r2SCAN gives monoclinic PdSO4 (palladium sulfate) (C2/c) a shear modulus of 12.5 GPa, a Young's modulus of 32.4 GPa, a Poisson ratio of 0.29, a density of 3.94 g/cm³, a hydrostatic bulk modulus of 18.2 GPa and a universal anisotropy index of 25.